Compound & Space group & Functional & Result \\
\hline
C$_6$H$_8$Cl$_2$CuN$_4$ & No. 2 & r²SCAN+rVV10 & average Cu Bader charge 1.09 e; average C Bader charge 0.30 e; average N Bader charge -0.81 e; average H Bader charge 0.21 e; average Cl Bader charge -0.66 e \\
Zr2GaSb3 & P-4m2 & r²SCAN & real relative permittivity (n² − k²) at 633 nm 12; imaginary part of the dielectric function at 633 nm 15 \\
full-Heusler Fe$_2$TaGa & - & r²SCAN & elastic stiffness C11 251 GPa; elastic stiffness C12 115 GPa; elastic stiffness C44 127 GPa \\
NiSeCl & Pmmn & r²SCAN+rVV10 & ρλ along the worst axis 61.0 ×10⁻¹⁶ Ω m² \\
C$_{16}$H$_{10}$BrFO & No. 2 & r²SCAN+rVV10 shifted to the HSE06 gap & long-wavelength index of refraction 1.94; optical dielectric constant 3.75; n at 589 nm 2.08; birefringence Δn at long wavelengths 0.659; birefringence at a wavelength of 589 nm 0.892; direct absorption onset at α = 1 μm⁻¹ 3.03 eV \\
AuZr$_6$N$_4$ & No. 63 & HSE & calculated E$_{gap}$ 0.00 eV \\
CeAuSiH & No. 164 & r²SCAN & number of 5d electrons per cerium atom in filled states 2.3; occupied Ce 5d band center relative to the Fermi level -2.89 eV; number of 4f electrons per cerium atom in filled states 1.2; occupied Ce 4f band center relative to the Fermi level -0.34 eV; number of 5d electrons per gold atom in filled states 9.5; occupied Au 5d band center relative to the Fermi level -5.50 eV \\
Ni$_3$Rh$_2$Cu & No. 70 & r²SCAN & J$_s$ 0.64 T; electron spin polarisation at ε$_F$ -66 % \\
PaHSeI & No. 160 & HSE & highest Pa on-site moment magnitude within atom-centered spheres 0.79 μ_B \\
Ba2CuAgAs2 & P-6m2, hexagonal & r²SCAN+rVV10 shifted to the HSE06 gap & refractive index at 589 nm (E ⊥ c) 4.42; refractive index at 589 nm for light polarized along c 3.57 \\
La$_2$Ru$_2$I & No. 194 & r²SCAN+rVV10 & La 5d PDOS at E$_F$ (states/eV/La atom) 0.26; La 4f PDOS at E$_F$ (states/eV/La atom) 0.030; Ru 4d PDOS at E$_F$ (states/eV/Ru atom) 0.43; I 5p PDOS at E$_F$ (states/eV/I atom) 0.012 \\
EuGa$_2$Te$_4$ & No. 66 & r²SCAN+rVV10 & D(E$_F$) 0.23 per eV per atom \\
RbTlS & Pnma & r²SCAN+rVV10 & d$_{NN}$(Tl–S) 2.82 angstrom; d$_{NN}$(Rb–S) 3.32 angstrom \\
WSCl$_4$ & No. 2 & r²SCAN+U+rVV10 shifted to the HSE06 gap & long-wavelength index of refraction 2.27; optical dielectric constant 5.17; n at 589 nm 2.49; birefringence Δn at long wavelengths 0.196; birefringence at a wavelength of 589 nm 0.277; constringence 6.1 \\
Rb$_2$CdO$_2$ & No. 60 & r²SCAN & d$_{NN}$(Cd–O) 2.19 angstrom; d$_{NN}$(Rb–O) 2.78 angstrom \\
HfTa$_2$Ga$_4$ & No. 139 & r²SCAN & imaginary dielectric function ε$_2$ (interband only) at 3 eV 20; imaginary dielectric function ε$_2$ (interband only) at 5 eV 13 \\
Sr2CuPtO6 & R-3 & r²SCAN & copper site moment 0.84 μ_B; platinum site moment 0.47 μ_B; oxygen site moment 0.24 μ_B \\
MgMnCl$_4$ & No. 166 & HSE & highest Mn on-site moment magnitude within atom-centered spheres 4.50 μ_B \\
In$_2$Bi & No. 139 & r²SCAN+rVV10 & ρλ along the worst axis 9.40 ×10⁻¹⁶ Ω m² \\
Y$_2$Pd$_5$In & No. 107 & r²SCAN & ρλ along the worst axis 22.9 ×10⁻¹⁶ Ω m² \\
ZrAt$_2$Cl & No. 63 & r²SCAN+rVV10 & ρλ along the worst axis 321 ×10⁻¹⁶ Ω m² \\
Ba$_6$Rh$_5$O$_{15}$ & No. 155 & r²SCAN & d$_{NN}$(Rh–O) 1.99 angstrom; d$_{NN}$(Ba–O) 2.61 angstrom \\
Rb$_2$SnO$_2$ & No. 19 & r²SCAN & elastic stiffness C44 12.5 GPa; elastic stiffness C55 9.6 GPa; elastic stiffness C66 18.5 GPa \\
MgCuZn$_{11}$ & No. 12 & r²SCAN & elastic stiffness C11 92.7 GPa; elastic stiffness C12 78.7 GPa; elastic stiffness C13 78.2 GPa; elastic stiffness C22 116 GPa; elastic stiffness C23 84.9 GPa; elastic stiffness C33 117 GPa \\
FeNi$_{14}$As & No. 123 & r²SCAN & cell volume per atom 10.8 A^3/atom \\
Ba$_8$AgAs$_5$ & No. 82 & r²SCAN+rVV10 & calculated smallest direct gap 1.21 eV \\
Y$_2$Ru$_5$SnB$_2$ & No. 127 & r²SCAN & absorptive part ε$_2$ of the interband dielectric function averaged from 800 to 2500 nm 34 \\
TiF & No. 156 & r²SCAN+U+rVV10 & imaginary dielectric function ε$_2$ (interband only) at 0.5 eV 9.3; imaginary dielectric function ε$_2$ (interband only) at 0.75 eV 6.5; imaginary dielectric function ε$_2$ (interband only) at 1 eV 5.4; imaginary dielectric function ε$_2$ (interband only) at 1.25 eV 5.6; imaginary dielectric function ε$_2$ (interband only) at 1.5 eV 17; imaginary dielectric function ε$_2$ (interband only) at 2 eV 10 \\
ZrTi$_2$PdN & No. 123 & r²SCAN & size of the Ti NMR quadrupolar coupling C$_Q$ 55.2 MHz; highest nuclear quadrupole resonance frequency of titanium 11.8 MHz; V$_{zz}$ at the N nucleus 0.23 ×10²¹ V/m²; asymmetry parameter η of the N EFG tensor 0.00; size of the N NMR quadrupolar coupling C$_Q$ 0.116 MHz; highest nuclear quadrupole resonance frequency of nitrogen 0.087 MHz \\
PbMgCoF$_6$ & No. 163 & r²SCAN+U & d$_{NN}$(Mg–F) 1.99 angstrom; d$_{NN}$(Co–F) 2.04 angstrom; d$_{NN}$(Pb–F) 2.47 angstrom \\
BaPdAl$_2$ & No. 63 & r²SCAN & imaginary dielectric function ε$_2$ (interband only) at 0.5 eV 50; imaginary dielectric function ε$_2$ (interband only) at 0.75 eV 45; imaginary dielectric function ε$_2$ (interband only) at 1 eV 31; imaginary dielectric function ε$_2$ (interband only) at 1.25 eV 18; imaginary dielectric function ε$_2$ (interband only) at 1.5 eV 12; imaginary dielectric function ε$_2$ (interband only) at 2 eV 8.9 \\
MgCuAg2 & I-4m2 & r²SCAN & ρλ along the worst axis 8.97 ×10⁻¹⁶ Ω m² \\